crystal  space group  system  method  remark  result
amorphous Y2O3  -  one H2 molecule, at one cell's bottleneck, in a ring of 4 Y and 4 O atoms, centred 1 Å from the nearest atom of the undisturbed glass, closest contact H to O 1.61 Å  r2SCAN+rVV10  a learned potential made the glass; bonds of the glass change; for the intact gas, which may also react with the glass  length of the hop over the barrier 2.0 Å; largest net move of an atom of the glass in the hop over the barrier 0.7 Å; barrier of that single hop from its shallower side (at coarser settings) 0.33 eV; barrier of that single hop from its deeper side (at coarser settings) 0.57 eV
NiSi2  Fm-3m  Ir migration by the vacancy mechanism, starting from Ir on Si's site and a vacancy of Si, whose lowest pair has Ir moved to Ni's site  PBEsol on r2SCAN geometries  not checked against measurements; an upper bound; activation energies built on it missed their lab check  migration barrier (in all three dimensions) 1.40 eV; top of the highest hop in which the guest moves (above the lowest guest-vacancy pair) 0.65 eV
N/CoSi$_2$(111) (Si-Co-Si trilayer termination) at 12.8 N nm⁻², from the clean surface  -  reaction N(g) → N(surface), surface unit cell of 1.10 nm²  r2SCAN+rVV10  not checked against measurements; a rebuilt layer, which a real surface needn't reach  mean reaction energy (from zero up to this coverage) -6.24 eV
GaP (gallium phosphide)  -  Sr-on-Ga substitution  DD-RSH-CAM  -  distance from the Sr atom to its nearest neighbour, P (charge +1) 2.78 Å; displacement of the Sr atom from the lattice site (charge +1) 1.11 Å; distance from the Sr atom to its nearest neighbour, P (charge 0) 2.71 Å; displacement of the Sr atom from the lattice site (charge 0) 0.93 Å; distance from the Sr atom to its nearest neighbour, P (charge -1) 2.70 Å; displacement of the Sr atom from the lattice site (charge -1) 0.82 Å
amorphous Ga-Zn oxide (Ga:Zn = 5:1)  -  Ga atom (bonded to 5 O at 1.85 to 1.99 Å) (the lower in coupling of 2 such), defect-free, quenched sample 6  r2SCAN with semicore states  such values missed their lab check; a learned potential made the glass  quadrupole coupling C_Q of ⁷¹Ga 8.9 MHz
amorphous In-Ga-Zn-O (In:Ga:Zn = 1:1:4)  -  Zn atom (neighbours O at 1.92, 1.93, 1.97 and 1.99 Å; nearest metal Ga at 3.14 Å; 2.4 Å from the defect) at interstitial H (charge +1; as a hydroxyl; nearest metals Zn at 2.4 Å, Ga at 2.4 Å, Zn at 2.6 Å, In at 2.7 Å and Ga at 3.3 Å)  LAK ΔSCF on r2SCAN geometries  not checked against measurements; a learned potential made the glass; includes a lasting rearrangement of the glass; without the cell's charged background, about 0.2 eV higher per unit of positive charge  core-level Zn 2p binding-energy shift (relative to its element's mean in the defect-free film) 0.13 eV
rhombohedral Bi2Se3  R-3m  interstitial F  DD-RSH-CAM  a lower state may be missing; this method missed its lab check  highest stable charge 1 e; lowest stable charge -1 e
tetragonal SrTiO3  I4/mcm  Pt on Ti's site, net spin 1 μB at charge +1 and 0 μB at charge 0  HISS  depends on the cell's size; may include a distortion of the host itself; such barriers missed their lab check, and real ones can be far lower  classical capture barrier from the configuration-coordinate curves (electron capture at charge +1) 1.50 eV; Marcus capture barrier (electron capture at charge +1) 1.50 eV; classical capture barrier from the configuration-coordinate curves (hole capture at charge 0) 0.00 eV; Marcus capture barrier (hole capture at charge 0) 0.00 eV
amorphous Ga-Zn oxide (Ga:Zn = 1:1)  -  O atom (bonded to 2 Ga and 2 Zn; 3.31 Å from the defect) at interstitial H (charge +1; as a hydroxyl; nearest metals Zn at 2.3 Å, Ga at 2.6 Å, Ga at 2.6 Å, Zn at 2.6 Å and Zn at 2.7 Å)  HSE06 on r2SCAN geometries  such values missed their lab check; a learned potential made the glass  quadrupole coupling C_Q of ¹⁷O -1.97 MHz
a free-standing (-111) film of 6 cation layers cut from monoclinic (P21/c) ZrO2  -  with 2 H2O taken up on each face, doped with 2 Al for Zr and 1 O vacancy per 44 Å² cell, dopants in the middle layers  LDA on r2SCAN+rVV10 geometries  not checked against measurements  solution energy (taking up corundum and giving off monoclinic ZrO2) 1.535 eV per Al
Ag(111) slab, initially bare, with H surface coverage of 20.8 atoms per square nanometre  -  removal of one surface atom as AgH(g), surface unit cell of 0.86 nm²  rev-vdW-DF2//r2SCAN+rVV10  not checked against measurements; a rebuilt layer, which a real surface needn't reach; an upper bound  removal energy (at the easiest site found, with any ligands taken from the surface) 2.52 eV
Si at a Σ = 13 (510)[001] symmetric tilt GB in body-centred cubic W  -  solute concentration at the boundary of 1 atom/0.77 nm²  GGA-PBEsol  the same calculation in r2SCAN missed its lab check  segregation energy from a substitutional site in bulk W (negative if bound) (most stable site) -1.79 eV